Simulation summary

Q: What does r²SCAN+rVV10 give for Si(100)-(2×1) with one H on each dimer atom and adsorbed CF3 (coverage 0.85 per nm², intact) (remark: at best metastable, as a reacted form is lower in r2SCAN+rVV10; a bond of the surface opens)?
A: The d_min(C_ads-Si_surf) is 1.96 Å and the maximum change in C–F bond length upon adsorption is 0.039 Å.

Q: What does ωB97M-V//r²SCAN+rVV10 give for the ligand transfer F* + Si(CH3)4 → CH3* + SiF(CH3)3, which hands CH3 to a top Al atom (originally bonded to 5 F) on α-AlF3(11-20) (1.39 nm² cell) (remark: not checked against measurements)?
A: The binding energy of the reactant on the surface before reaction (negative if bound) is -0.65 eV, the ΔE_rxn (separated reactants → separated products) is 0.14 eV, the energy of the adsorbed product state with respect to the separated reactants is -0.70 eV and the desorption energy (E_des) of the gas-phase product is 0.83 eV.

Task: estimate the r²SCAN on r²SCAN+rVV10 geometries result for a C atom (bonded to H and 2 C; one of 3 alike) of intact adsorbed pyridine on bare Si0.5Ge0.5(100), with buckled dimers (p(2×2)) (coverage 0.82 per nm²) (remark: one random arrangement of the alloy; less sure, as electrons probably drifted into a level that the hole pulls down).
Answer: QTAIM charge of C in the presence of the core hole, including the hole's charge -1.22 e and gain in QTAIM electron population of the adsorbate due to the core hole (exaggerates the charge transfer) 0.47

Task: estimate the LDA result for a SrTiO3/LaAlO3 superlattice (perovskite structure, (110) orientation) (1 and 1 cation planes in turn, stress-free, space group Pmma, pseudocubic axes a ≤ b, single domain at 0 K and fixed strain) (remark: the same calculation in r2SCAN+rVV10 missed its lab check; its symmetry isn't settled; omits the quantum motion that keeps real SrTiO3 non-polar).
Answer: finite-field dielectric constant along the stacking direction between ±1 MV/cm 48.0, induced dipole moment per unit volume perpendicular to the layers at 1 MV/cm 4.16 μC cm⁻² and stored energy density at an out-of-plane field of 1 MV/cm 2.08 J/cm³

Task: estimate the r²SCAN result for Ba on Pb's site in PbZrO3 (Pbam) (on the 4h site with 8 O neighbours at a mean 2.73 Å) (remark: this charge state isn't settled).
Answer: Ba–O nearest-neighbour bond length for charge +1 2.65 Å and distance of the Ba atom from the lattice site, charge +1 0.27 Å

Task: estimate the LAK on r²SCAN geometries result for an In atom (bonded to 5 O; 3.94 Å from the defect) at interstitial H (charge -1; as a hydroxyl; nearest metals In at 2.6 Å, In at 2.7 Å, In at 2.7 Å, In at 3.2 Å and In at 3.2 Å) in amorphous In2O3 (remark: such values missed their lab check, which had only other elements; a learned potential made the glass; it may ionize in a larger cell; metals trap two of the electrons, and in HSE06 such forms are almost never as stable as charge +1; includes a lasting rearrangement of the glass).
Answer: ¹¹⁵In nuclear quadrupole coupling constant (C_Q) 281 MHz

Q: What does scalar-relativistic PBE0 give for a free pair of neutral aluminum and bromine atoms (lowest electronic state found, spin-unrestricted) (remark: unlike r2SCAN's)?
A: The number of unpaired electrons (n_α − n_β) at r = 0.45 Å is 2 and the number of unpaired electrons (n_α − n_β) at r = 0.5 Å is 2.

Q: What does r²SCAN+rVV10//rev-vdW-DF2 give for the elementary step Al(N(CH3)2)2Cl* → Al(N(CH3)2)2* + Cl* over the Al–Ni-terminated (110) surface of NiAl (remark: the same calculation in rev-vdW-DF2 missed its lab check; the saddle has no imaginary mode on a rigid slab)?
A: The forward barrier E_a,fwd, referenced to the adsorbed reactant is 0.87 eV and the apparent activation barrier, referenced to the gas-phase reactant is -2.00 eV.